Simulation summary

At the DD-PBE0 on HSE06 geometries level, Pd on Ti's site in rutile TiO2 (P42/mnm) (charge +1, spin 1/2, about C1 symmetry, nucleus: O with 3 Ti at 1.92 to 2.03 Å, 2.74 Å from the atom with the most spin, mean of 2 alike) (remark: a lower, rearranged state exists) shows a Fermi contact hyperfine coupling a_iso of ¹⁷O of -4.83 MHz, an anisotropic ¹⁷O hyperfine coupling constant b (A∥ = a + 2b) of -5.74 MHz, a ¹⁷O CQ of 1.61 MHz and a spin density integrated over the atom's Voronoi cell of 0.033 electrons.